First-principles data

AgCu₂SiF₈ [P1̄, no. 2] was studied in r²SCAN, where its hole mass along an axis tilted 16° from [110] equals 44 m_e.